DFT results

[LDA] TaZrN (P4/nmm): N(E) within ~0.2 eV of E_F = 0.705 states/eV per atom
[HSE] SrCu₂P₄ (I4/mmm): N(E) within ~0.2 eV of E_F = 0.218 states/eV per atom
[HSE06+D3(BJ)] 2H-NbS₂, under +4.5% shear between [11̄00] and [0001]: N(E) within ~0.2 eV of E_F = 0.710 states/eV per atom, strain-induced change in total energy = 3.003 meV/atom, shear stress τ = 1.155 GPa
[optB86b-vdW] MgAgSe₂O₆ (C2/m): N(E) within ~0.2 eV of E_F = 0.249 states/eV per atom
[OFR2] ZrNbCN (Pmma): N(E) within ~0.2 eV of E_F = 0.235 states/eV per atom
[GGA-PBEsol] La₂AgAu (R3̄m): N(E) within ~0.2 eV of E_F = 1.078 states/eV per atom, average electron speed at the Fermi level = 3.111 10⁵ m/s, elastic stiffness constant C11 = 64.30 GPa, elastic stiffness constant C12 = 37.07 GPa, elastic stiffness constant C13 = 50.38 GPa, elastic stiffness constant C33 = 84.90 GPa
[LDA] MnP-type NiSi (Pnma), ε_biax = +2% in the (100) plane: N(E) within ~0.2 eV of E_F = 0.257 states/eV per atom, average in-plane stress (tensile positive) = 5.443 GPa
[GGA-PBEsol] Ti₄WGa₃ (P4/mmm): N(E) within ~0.2 eV of E_F = 0.697 states/eV per atom, elastic stiffness constant C11 = 164.7 GPa, elastic stiffness constant C12 = 167.1 GPa, elastic stiffness constant C13 = 113.8 GPa, elastic stiffness constant C33 = 204.6 GPa, elastic stiffness constant C44 = 84.40 GPa
[r²SCAN] NiCuIn₄ (P4/mmm), under 3 GPa pressure: N(E) within ~0.2 eV of E_F = 0.327 states/eV per atom
[WC] Hf3NbC4 (P4/mmm): N(E) within ~0.2 eV of E_F = 0.212 states/eV per atom
[SCAN] Pd5SbGe (P4/mmm): N(E) within ~0.2 eV of E_F = 0.355 states/eV per atom
[GGA-PBEsol] SrCuGe₃ (I4mm): N(E) within ~0.2 eV of E_F = 0.233 states/eV per atom